According to HSE06 on r2SCAN geometries, a Ga atom (bonded to 4 O; 3.00 Å from the defect) at an O vacancy holding two H (charge 0; as two H on metals; the missing O was bonded to 2 Ga and 1 Zn; nearest metals Ga at 1.7 Å, Ga at 1.9 Å, Zn at 2.0 Å, Ga at 3.0 Å and Ga at 3.2 Å) in amorphous oxide of Ga and Zn in the atomic ratio 5:1 (remark: such values missed their lab check; a learned potential made the glass) has a quadrupole coupling C_Q of ⁷¹Ga of 14.6 MHz. At the DFT-r2SCAN level, a Ga atom (with a share of the trapped electrons; neighbours O at 1.89, 1.90 and 2.03 Å; nearest metal In at 2.62 Å; 2.48 Å from the defect) at interstitial H (charge -1; as a hydroxyl; nearest metals Ga at 2.5 Å, Ga at 2.5 Å, Ga at 2.6 Å, Ga at 2.6 Å and Ga at 3.0 Å) in amorphous oxide of In and Ga in the atomic ratio 1:5 (remark: such values missed their lab check; a learned potential made the glass; metals trap two of the electrons, and in HSE06 such forms are almost never as stable as charge +1) shows a quadrupole coupling C_Q of ⁷¹Ga of 25.2 MHz and a field-gradient asymmetry η of 0.83. At the DFT-r2SCAN level, a Ga atom (bonded to 4 O; 3.02 Å from the defect) at an O vacancy holding one H (charge +1; as H on metal; the missing O was bonded to 1 Ga and 3 Zn; nearest metals Zn at 1.8 Å, Zn at 1.9 Å, Zn at 2.8 Å, Ga at 3.0 Å and Zn at 3.2 Å) in amorphous oxide of Ga and Zn in the atomic ratio 1:2 (remark: such values missed their lab check; a learned potential made the glass; includes a lasting rearrangement of the glass) shows a quadrupole coupling C_Q of ⁷¹Ga of 16.8 MHz and a field-gradient asymmetry η of 0.60. At the DFT-r2SCAN level, a Ga atom (bonded to 4 O; 3.58 Å from the defect) at an O vacancy with one H 3.0 Å away (charge -1; as H on metal; the missing O was bonded to 2 Ga and 2 Zn; the metals nearest to the vacant site are Ga at 1.1 Å, Ga at 1.7 Å, Zn at 2.5 Å, Ga at 3.2 Å and Zn at 3.4 Å) in amorphous oxide of Ga and Zn in the atomic ratio 2:1 (remark: such values missed their lab check; a learned potential made the glass; metals trap two of the electrons; includes a lasting rearrangement of the glass) shows a quadrupole coupling C_Q of ⁷¹Ga of 22.6 MHz and a field-gradient asymmetry η of 0.14. At the DFT-r2SCAN level, a Ga atom (bonded to 4 O; to 5 O without the defect; 2.83 Å from the defect) at an O vacancy with one H 3.9 Å away (charge -1; as H on metal; the missing O was bonded to 3 Ga; the metals nearest to the vacant site are Ga at 1.3 Å, Ga at 1.5 Å, Zn at 1.8 Å, Zn at 3.2 Å and Zn at 3.3 Å) in amorphous oxide of Ga and Zn in the atomic ratio 1:1 (remark: such values missed their lab check; a learned potential made the glass; metals trap two of the electrons) shows a quadrupole coupling C_Q of ⁷¹Ga of 12.7 MHz and a field-gradient asymmetry η of 0.54. According to HSE06 on r2SCAN geometries, a Ga atom (bonded to 5 O; 3.24 Å from the defect) at interstitial H (charge +1; as a hydroxyl; nearest metals Ga at 2.4 Å, Ga at 2.6 Å, Ga at 2.6 Å, In at 2.6 Å and In at 2.9 Å) in amorphous In-Ga-Zn oxide (In:Ga:Zn = 3:2:1) (remark: such values missed their lab check; a learned potential made the glass) has a quadrupole coupling C_Q of ⁷¹Ga of -26.8 MHz. According to HSE06 on r2SCAN geometries, a Ga atom (bonded to 5 O; 2.98 Å from the defect) at an O vacancy (charge 0; the missing O was bonded to 3 Ga; nearest metals Ga at 1.4 Å, Ga at 1.8 Å, Ga at 2.2 Å, Ga at 2.8 Å and Ga at 3.0 Å) in Ga$_{2}$O$_{3}$ in the amorphous state (remark: such values missed their lab check; a learned potential made the glass) has a quadrupole coupling C_Q of ⁷¹Ga of 14.7 MHz. According to LAK on r2SCAN geometries, a Ga atom (bonded to 6 O at 1.87 to 2.25 Å) in amorphous In-Ga oxide (In:Ga = 1:2) (defect-free, quenched sample 6) (remark: such values missed their lab check; a learned potential made the glass) has a quadrupole coupling C_Q of ⁷¹Ga of -28.0 MHz. According to DFT-r2SCAN, a Ga atom (with a share of the trapped electrons; neighbours O at 1.93, 1.95 and 2.14 Å; H at 1.80 Å; nearest metal Ga at 2.47 Å; 1.28 Å from the defect) at an O vacancy holding one H (charge -1; as H on metal; the missing O was bonded to 2 Ga and 1 Zn; nearest metals Ga at 1.3 Å, Ga at 1.7 Å, Zn at 2.1 Å, Ga at 3.0 Å and Ga at 3.5 Å) in amorphous phase of In-Ga-Zn-O with 1:4:1 cation stoichiometry (remark: such values missed their lab check; a learned potential made the glass; metals trap two of the electrons, and in HSE06 such forms are almost never as stable as charge +1) has a quadrupole coupling C_Q of ⁷¹Ga of 11.0 MHz and a field-gradient asymmetry η of 0.57. According to LAK on r2SCAN geometries, a Ga atom (bonded to 4 O; 2.72 Å from the defect) at an O vacancy (charge +2; the missing O was bonded to 1 In and 2 Zn; nearest metals Zn at 2.0 Å, In at 2.2 Å, Zn at 2.4 Å, Ga at 2.7 Å and Ga at 2.7 Å) in InGaZnO$_{4}$ in the amorphous state (remark: such values missed their lab check; a learned potential made the glass; the sign means little, as η is near 1) has a quadrupole coupling C_Q of ⁷¹Ga of 14.9 MHz. According to HSE06 on r2SCAN geometries, a Ga atom (with a share of the trapped electrons; neighbours O at 1.87, 1.92 and 1.92 Å; nearest metal In at 2.72 Å; 1.68 Å from the defect) at an O vacancy (charge 0; the missing O was bonded to 2 In and 1 Ga; nearest metals Ga at 1.7 Å, In at 1.9 Å, In at 2.4 Å, In at 3.0 Å and Ga at 3.1 Å) in amorphous oxide of In and Ga in the atomic ratio 2:1 (remark: such values missed their lab check; a learned potential made the glass; the sign means little, as η is near 1) has a quadrupole coupling C_Q of ⁷¹Ga of 17.0 MHz and a field-gradient asymmetry η of 0.97. At the LAK on r2SCAN geometries level, a Ga atom (bonded to 4 O at 1.82 to 1.94 Å) in amorphous In-Ga-Zn oxide (In:Ga:Zn = 2:3:1) (defect-free, quenched sample 6) (remark: such values missed their lab check; a learned potential made the glass) shows a quadrupole coupling C_Q of ⁷¹Ga of 21.3 MHz. At the DFT-r2SCAN level, a Ga atom (bonded to 4 O; 3.01 Å from the defect) at interstitial H (charge -1; as H on metal; nearest metals Zn at 1.6 Å, Zn at 1.7 Å, Ga at 3.0 Å, Ga at 3.1 Å and Zn at 3.6 Å) in amorphous In-Ga-Zn oxide (In:Ga:Zn = 1:1:4) (remark: such values missed their lab check; a learned potential made the glass; usually not the lowest form at this charge) shows a quadrupole coupling C_Q of ⁷¹Ga of -14.9 MHz and a field-gradient asymmetry η of 0.75. According to LAK on r2SCAN geometries, a Ga atom (bonded to 5 O; 3.73 Å from the defect) at interstitial H (charge +1; as a hydroxyl; nearest metals In at 2.6 Å, In at 2.6 Å, In at 2.7 Å, In at 2.7 Å and In at 2.8 Å) in amorphous In-Ga-Zn oxide (In:Ga:Zn = 5:1:3) (remark: such values missed their lab check; a learned potential made the glass; the sign means little, as η is near 1) has a quadrupole coupling C_Q of ⁷¹Ga of 10.2 MHz. According to DFT-r2SCAN, a Ga atom (bonded to 4 O; 1.86 Å from the defect) at an O vacancy (charge +2; the missing O was bonded to 3 Ga; nearest metals Ga at 1.9 Å, Ga at 2.1 Å, Ga at 2.4 Å, Ga at 3.3 Å and Ga at 3.3 Å) in amorphous phase of In-Ga-Zn-O with 1:3:2 cation stoichiometry (remark: such values missed their lab check; a learned potential made the glass; includes a lasting rearrangement of the glass) has a quadrupole coupling C_Q of ⁷¹Ga of 26.7 MHz and a field-gradient asymmetry η of 0.59. At the HSE06 on r2SCAN geometries level, a Ga atom (bonded to 4 O; 3.89 Å from the defect) at an O vacancy with one H 2.4 Å away (charge -1; as H on metal; the missing O was bonded to 3 Ga; the metals nearest to the vacant site are Ga at 1.4 Å, Zn at 2.0 Å, Ga at 2.3 Å, Zn at 3.0 Å and Ga at 3.2 Å) in amorphous phase of In-Ga-Zn-O with 1:2:1 cation stoichiometry (remark: such values missed their lab check; a learned potential made the glass; metals trap two of the electrons, and in HSE06 such forms are almost never as stable as charge +1; the sign means little, as η is near 1) shows a quadrupole coupling C_Q of ⁷¹Ga of 15.8 MHz.